Computed values

Calculations on CoO8P2Sr [C2/m] with r2SCAN+U yield a 3d-projected electron count per Co site in the occupied bands of 6.9, a barycentre of the filled part of the Co 3d band referenced to the valence band edge E_v of -3.63 eV, a 3p-projected electron count per P site in the occupied bands of 1.0, a barycentre of the filled part of the P 3p band referenced to the valence band edge E_v of -5.07 eV, a 2p-projected electron count per O site in the occupied bands of 5.0 and a barycentre of the filled part of the O 2p band referenced to the valence band edge E_v of -2.95 eV. Calculations on As2Ba4O [Cmce] with r2SCAN+rVV10 yield a 2p-projected electron count per O site in the occupied bands of 5.3 and a barycentre of the filled part of the O 2p band referenced to the valence band edge E_v of -2.70 eV. With r2SCAN meta-GGA, we obtain for Ir2MoTa [I4/mmm] a Ta 5d partial density of states at the Fermi level per eV per Ta atom of 0.63, a Mo 4d partial density of states at the Fermi level per eV per Mo atom of 0.99 and an Ir 5d partial density of states at the Fermi level per eV per Ir atom of 0.42. Calculations on Eu2PdSi3 [P6/mmm] with r2SCAN meta-GGA yield a plasma frequency ω_p of 2.30 eV, an RMS Fermi velocity of 2.51 ×10⁵ m/s, an electrical resistivity times electron MFP of 27.4 ×10⁻¹⁶ Ω m², a lowest free-carrier plasma energy of 2.15 eV, an ω_p,max of 2.58 eV and a resistivity × MFP along the best axis of 19.5 ×10⁻¹⁶ Ω m². With r2SCAN meta-GGA, we obtain for AuGaPdZn [F-43m] a distance between the nearest gold and zinc atoms of 2.69 Å and a distance between the nearest palladium and gallium atoms of 2.69 Å. With r2SCAN meta-GGA, we obtain for Co4Hf2P3 [P-62m] a distance between the nearest cobalt and phosphorus atoms of 2.10 Å and a distance between the nearest hafnium and phosphorus atoms of 2.53 Å. With r2SCAN meta-GGA, we obtain for SrPb2HgF8 [Pmmm] a calculated bandgap of 3.0 eV. Calculations on Ag2CoV2S6 [C2/m] with r2SCAN meta-GGA yield an elastic constant C46 of -8.8 GPa.